{"compound": "ordered Sr₂ZnSb₀.₅As₀.₅Bi", "space_group": "Cm, #8", "method": "HSE06", "calculated band gap [eV]": 0.6}